DFT results

Q: What does PET-OMAD-S (machine-learned potential) give for V_Nb⁰ (site 1 of 2) in WNb₂HfN₂ (P4mm, tetragonal) (24-atom supercell, referenced to the pure elements)?
A: The defect formation enthalpy ΔH_f is 2.68 eV.

Task: estimate the SevenNet-l3i5 (machine-learned potential) result for Cuᵢ⁰ in RhSrNaF₆ (P312, trigonal) (27-atom supercell, referenced to the pure elements).
Answer: defect formation enthalpy ΔH_f 2.00 eV

Task: estimate the rMS-RPBEl result for Co₄Ru₂WNb (P4mm, tetragonal).
Answer: N(E) within ~0.4 eV of E_F 0.744 states/eV per atom

Task: estimate the HISS result for Sn_In (site 1 of 4) in In₉Y₂Ca (P4/mmm, tetragonal) (site fraction 1/18).
Answer: N(E) within ~0.4 eV of E_F 0.393 states/eV per atom

Task: estimate the DFT-r2SCAN result for Sc₃YTe₈ (C2, monoclinic).
Answer: average distance d_avg from Sc to the 8 nearest atoms 3.091 Å and average distance d_avg from Y to the 8 nearest atoms 3.159 Å

Q: What does r2SCAN+D3(BJ) give for V_Al⁰ in AlGaTi (I4₁/amd, tetragonal) (24-atom supercell)?
A: The N(E) within ~0.4 eV of E_F is 0.457 states/eV per atom.

Q: What does rev-vdW-DF2 give for PtPdNa₂K₂As₄ (C2/m, monoclinic) (remark: doubtful: it includes the strain energy of another functional's geometry)?
A: The formation enthalpy is -0.47 eV per atom.

Q: What does DFT-HSE06 give for SnHf₂GeO₈ (C2/m, monoclinic)?
A: The computed largest eigenvalue gap in the neighborhood of the Fermi level is 3.763 eV and the computed gap between the highest occupied and lowest unoccupied levels is 3.763 eV.

Task: estimate the DFT-r2SCAN result for Ge_P in In₃AgP₂Te₂ (P4̄m2, tetragonal) (25% Ge doping).
Answer: a 4.322 Å, c-axis length 12.83 Å, average distance from the dopant site to its 4 nearest neighbors 2.603 Å and relative change in volume per atom 1.079 %

Q: What does DFT-PBEsol give for the (11-20) surface of InAl3As2Sb2 (P3m1) (10.6 Å film)?
A: The IP is 4.83 eV.

Task: estimate the BEEF-vdW result for S_I (next to 3 Mg) in VMg₂I₆ (P1̄, triclinic) (site fraction 1/24).
Answer: total spin magnetic moment of the cell 11 Bohr magnetons and maximum site-projected spin moment 2.571 Bohr magnetons

Q: What does SevenNet-l3i5 (machine-learned potential) give for GaInY₄O (Pm, monoclinic)?
A: The volume per atom is 26.0 Å³/atom.

Q: What does HISS+SOC give for Zn₂AgBa (R3̄m, rhombohedral)?
A: The computed energy band gap is 0.00 eV.

Task: estimate the DFT-PBEsol result for V_O⁰ in NpOSe (P4/nmm, tetragonal) (24-atom supercell).
Answer: N(E) within ~0.4 eV of E_F 1.778 states/eV per atom, spin polarization near the Fermi level 99.15 %, total spin magnetic moment of the cell 26 Bohr magnetons and maximum site-projected spin moment 2.786 Bohr magnetons

Task: estimate the DFT (LDA) result for a (101)-oriented surface of SnCa₄P (P4/mmm, tetragonal) (d_slab = 4.1 Å).
Answer: computed energy band gap 0.00 eV

Q: What does DFT (LDA) give for Pt₂ScY (P4/mmm, tetragonal)?
A: The computed energy band gap is 0.00 eV.

Task: estimate the DFT-HSE06 result for V_Ga⁰ (site 3 of 3) in Ga₈RhSc₂ (Cmmm, orthorhombic) (33-atom supercell).
Answer: N(E) within ~0.4 eV of E_F 0.286 states/eV per atom

Task: estimate the PET-OMat-S+D3(BJ) (machine-learned potential) result for Mg_Te⁰ (4-fold site) in Ga₂MgTe₄ (R3̄m, rhombohedral) (28-atom supercell, referenced to the pure elements).
Answer: defect formation enthalpy ΔH_f 1.87 eV

Task: estimate the vdW-DF2 result for a (110)-oriented surface of Sn₂ZnNiPt₂La₃ (Amm2, orthorhombic) (d_slab = 7.8 Å) (remark: doubtful: it includes the strain energy of another functional's geometry).
Answer: γ_surf 1.01 J/m²

Task: estimate the DFT-r2SCAN result for Sc_Te⁰ in RhSc₆Te₂ (P31m, trigonal) (27-atom supercell).
Answer: average outward relaxation of the first-neighbor shell around the defect 0.057 Å and greatest distance moved by any host atom 0.412 Å

Q: What does DFT-PBEsol give for InPtRh₂ (I4/mmm, tetragonal)?
A: The Debye temperature from elastic constants is 325.8 K.

Task: estimate the DFT-r2SCAN result for Pd_Ag in InAgZr₂ (P4/mmm, tetragonal) (site fraction 1/8).
Answer: substitutional energy -1.12 eV

Task: estimate the DFT-PBEsol result for a (110)-oriented surface of CrRb₃H₆ (Fm3̄m, cubic) (d_slab = 12.3 Å).
Answer: electron affinity (EA) 1.64 eV

Task: estimate the DFT-r2SCAN result for V_Si⁰ in PdCoSi (P4/nmm, tetragonal) (24-atom supercell, referenced to the pure elements).
Answer: defect formation enthalpy ΔH_f 2.11 eV

Q: What does DFT-PBEsol give for Co₅Cr (P1, triclinic) (remark: doubtful)?
A: The N(E) within ~0.4 eV of E_F is 1.244 states/eV per atom, the spin polarization near the Fermi level is -7.62 % and the maximum site-projected spin moment is 1.207 Bohr magnetons.

Q: What does DFT-r2SCAN give for AlAu₂Zr₃ (Fd3̄m, cubic)?
A: The a is 12.36 Å.
In experiments on it, a = 12.27 Å (Ti2Ni type, sample almost single phase, X-ray powder diffraction).

Task: estimate the DFT-PBEsol result for the (001) surface of Hf6Fe5Co (Immm) (6.6 Å film).
Answer: N(E) within ~0.2 eV of E_F 1.180 states/eV per atom, spin polarization near the Fermi level -38.66 % and maximum site-projected spin moment 0.907 Bohr magnetons

Q: What does DFT-PBEsol give for Ru_Ti in β-AuTi₃ (Pm3̄n, cubic) (site fraction 1/24)?
A: The substitutional energy is -0.44 eV.

Task: estimate the DFT-HSE06 result for W_Mo in CoRhMo₂ (P4/mmm, tetragonal) (site fraction 1/16).
Answer: substitutional energy 0.01 eV

Q: What does rVV10 give for a two-dimensional crystal of ZrSnBr₆ (C2/m, monoclinic) (1 monolayer)?
A: The hole effective mass (harmonic mean over directions) is 0.312 m₀.

Q: What does DFT (LDA) give for the (11-20) surface of InAl3PAs3 (R3m) (8.1 Å film)?
A: The electron affinity (EA) is 4.23 eV.

Q: What does DFT-PBEsol give for V_Sr⁰ in TiZrSr₂O₆ (C2/m, monoclinic) (30-atom supercell) (remark: doubtful: the moment doesn't fit the electron count, so bands are partly filled on this k-mesh)?
A: The computed largest eigenvalue gap in the neighborhood of the Fermi level is 2.697 eV and the computed gap between the highest occupied and lowest unoccupied levels is 0.000 eV.